First-principles data

crystal  symmetry  case  method  remark  result
tungsten trioxide  P2_1/c  Sr-for-W substitution (Sr_W), chemical potentials referenced to the elemental phases  r2SCAN with HSE06 band edges  not converged with the cell's size; not checked against measurements  formation energy (EF = Eg/2) 6.32 eV; preferred defect charge q with the electron chemical potential at mid-gap 0.00 e
MgZnSe2  P-4m2  Er on Zn's site, an ordered alloy, with the pure elements as reservoirs  HSE  the guest's 4f shell is frozen; not checked against measurements  formation energy (EF = Eg/2) -1.95 eV; preferred defect charge q with the electron chemical potential at mid-gap 1 e; formation energy in the +1 charge state with the Fermi level at the valence band maximum -3.42 eV
hexagonal lanthanum oxide  -  Co interstitial (Co_i), chemical potentials referenced to the elemental phases  rev-vdW-DF2 with HSE06 band edges  a lower state may be missing; not checked against measurements  formation energy (EF = Eg/2) 3.01 eV; preferred defect charge q with the electron chemical potential at mid-gap 1 e
magnesium aluminate spinel  Fd-3m  Gd-for-Al substitution (Gd_Al), chemical potentials referenced to the elemental phases  r2SCAN with HSE06 band edges  not converged with the cell's size; the guest's 4f shell is frozen; not checked against measurements  formation energy (EF = Eg/2) 1.68 eV; preferred defect charge q with the electron chemical potential at mid-gap 0.00 e
Al2AsSb  P-4m2  Cr-for-Al substitution (Cr_Al), ordered compound, μi set to the pure elements  rev-vdW-DF2 with HSE06 band edges  not checked against measurements  formation energy (EF = Eg/2) 1.91 eV; preferred defect charge q with the electron chemical potential at mid-gap 0.00 e
rocksalt lead selenide  Fm-3m  Pt-for-Pb substitution (Pt_Pb), chemical potentials referenced to the elemental phases  r2SCAN+rVV10 with HSE06 band edges  not checked against measurements  formation energy (EF = Eg/2) 2.35 eV; preferred defect charge q with the electron chemical potential at mid-gap 0.00 e
CdMg3Te4  P-43m  P-for-Mg substitution (P_Mg), ordered compound, μi set to the pure elements  rev-vdW-DF2 with HSE06 band edges  not checked against measurements  formation energy (EF = Eg/2) 3.59 eV; preferred defect charge q with the electron chemical potential at mid-gap 1 e
PZT 50/50  R3m  Au interstitial (Au_i), chemical potentials referenced to the elemental phases  rev-vdW-DF2 with HSE06 band edges  a lower state may be missing; not checked against measurements  formation energy (EF = Eg/2) 3.56 eV; preferred defect charge q with the electron chemical potential at mid-gap 1 e
stibnite antimony trisulfide  Pnma  Nb-for-Sb substitution (Nb_Sb), 4c Wyckoff site, 5 S neighbors at an average of 2.70 Å, chemical potentials referenced to the elemental phases (Δμi = 0)  r2SCAN+rVV10 with HSE06 band edges  not checked against measurements  formation energy (EF = Eg/2) -1.61 eV; preferred defect charge q with the electron chemical potential at mid-gap 2 e
HfZrO4  Cmmm  Ag on Zr's site, with the pure elements as reservoirs  HSE  a hybrid suits this metal reservoir poorly; not checked against measurements  formation energy (EF = Eg/2) 10.89 eV; preferred defect charge q with the electron chemical potential at mid-gap -3 e; formation energy in the +1 charge state with the Fermi level at the valence band maximum 12.81 eV; formation energy in the 0 charge state with the Fermi level at the valence band maximum 13.59 eV; formation energy in the -1 charge state with the Fermi level at the valence band maximum 14.58 eV; formation energy in the -2 charge state with the Fermi level at the valence band maximum 16.34 eV
MgSe4Zn3  P-43m  As-for-Se substitution (As_Se), ordered compound, μi set to the pure elements  r2SCAN with HSE06 band edges  not checked against measurements  formation energy (EF = Eg/2) 2.10 eV; preferred defect charge q with the electron chemical potential at mid-gap -1 e
Al3As4In  P-43m  P-for-As substitution (P_As), ordered compound, μi set to the pure elements  r2SCAN with HSE06 band edges  not checked against measurements  formation energy (EF = Eg/2) -0.13 eV; preferred defect charge q with the electron chemical potential at mid-gap 0.00 e
trigonal lithium niobate  -  Ar interstitial (Ar_i), chemical potentials referenced to the elemental phases  r2SCAN with HSE06 band edges  a lower state may be missing; the guest may have taken a host atom's site; not checked against measurements  formation energy (EF = Eg/2) 4.67 eV; preferred defect charge q with the electron chemical potential at mid-gap 0.00 e
Al7BN8  Cm  Sr-for-B substitution (Sr_B), ordered compound, μi set to the pure elements  HSE  not checked against measurements  formation energy (EF = Eg/2) 0.49 eV; preferred defect charge q with the electron chemical potential at mid-gap -1 e; formation energy in the +1 charge state with the Fermi level at the valence band maximum 1.79 eV; formation energy in the 0 charge state with the Fermi level at the valence band maximum 2.38 eV; formation energy in the -1 charge state with the Fermi level at the valence band maximum 3.01 eV
S3SeZn4  P-43m  Pt interstitial (Pt_i), ordered compound, μi set to the pure elements  HSE  a lower state may be missing; a hybrid suits this metal reservoir poorly; not checked against measurements  formation energy (EF = Eg/2) 2.20 eV; preferred defect charge q with the electron chemical potential at mid-gap 0.00 e; formation energy in the +2 charge state with the Fermi level at the valence band maximum 0.78 eV; formation energy in the +1 charge state with the Fermi level at the valence band maximum 1.48 eV; formation energy in the 0 charge state with the Fermi level at the valence band maximum 2.20 eV
ceria (CeO2)  -  C-for-O substitution (C_O), chemical potentials referenced to the elemental phases  HSE  an unsure finite-size correction; not checked against measurements  formation energy (EF = Eg/2) 0.70 eV; preferred defect charge q with the electron chemical potential at mid-gap 6 e; formation energy in the +6 charge state with the Fermi level at the valence band maximum -10.18 eV
MgSe8Zn7  F-43m  Ni-for-Mg substitution (Ni_Mg), ordered compound, μi set to the pure elements  HSE  a hybrid suits this metal reservoir poorly; not checked against measurements  formation energy (EF = Eg/2) 1.76 eV; preferred defect charge q with the electron chemical potential at mid-gap 0.00 e; formation energy in the 0 charge state with the Fermi level at the valence band maximum 1.76 eV; formation energy in the -1 charge state with the Fermi level at the valence band maximum 3.71 eV
zincblende zinc sulfide  -  La-for-Zn substitution (La_Zn), chemical potentials referenced to the elemental phases  r2SCAN with HSE06 band edges  not converged with the cell's size; not checked against measurements  formation energy (EF = Eg/2) -1.51 eV; preferred defect charge q with the electron chemical potential at mid-gap 1 e
rhombohedral antimony telluride  R-3m  Zn interstitial (Zn_i), chemical potentials referenced to the elemental phases  HSE  an unsure finite-size correction; a lower state may be missing; not checked against measurements  formation energy (EF = Eg/2) 0.33 eV; formation energy in the +2 charge state with the Fermi level at the valence band maximum -0.14 eV
monoclinic zirconia  -  Mn interstitial (Mn_i), chemical potentials referenced to the elemental phases  HSE  a lower state may be missing; a hybrid suits this metal reservoir poorly; not checked against measurements  formation energy (EF = Eg/2) 0.10 eV
InAlP2  P-4m2  Mg on In's site, with the pure elements as reservoirs  HSE  not checked against measurements  formation energy (EF = Eg/2) -0.34 eV; preferred defect charge q with the electron chemical potential at mid-gap -1 e; formation energy in the 0 charge state with the Fermi level at the valence band maximum 0.59 eV; formation energy in the -1 charge state with the Fermi level at the valence band maximum 0.79 eV
rhombohedral lanthanum aluminate  R-3c  Zr-for-La substitution (Zr_La), chemical potentials referenced to the elemental phases  HSE  a hybrid suits this metal reservoir poorly; not checked against measurements  formation energy (EF = Eg/2) 1.67 eV; preferred defect charge q with the electron chemical potential at mid-gap 1 e; formation energy in the +1 charge state with the Fermi level at the valence band maximum -1.07 eV; formation energy in the 0 charge state with the Fermi level at the valence band maximum 3.41 eV; formation energy in the -1 charge state with the Fermi level at the valence band maximum 8.81 eV
α-bismuth selenide  -  Sb-for-Se substitution (Sb_Se), 6c Wyckoff site, 3 Bi neighbors at an average of 2.85 Å, chemical potentials referenced to the elemental phases (Δμi = 0)  rev-vdW-DF2 with HSE06 band edges  not checked against measurements  formation energy (EF = Eg/2) 1.23 eV; preferred defect charge q with the electron chemical potential at mid-gap -1 e
MgO2Zn  Pmc2_1  Si-for-Zn substitution (Si_Zn), ordered compound, μi set to the pure elements  r2SCAN with HSE06 band edges  not checked against measurements  formation energy (EF = Eg/2) -3.92 eV; preferred defect charge q with the electron chemical potential at mid-gap 2 e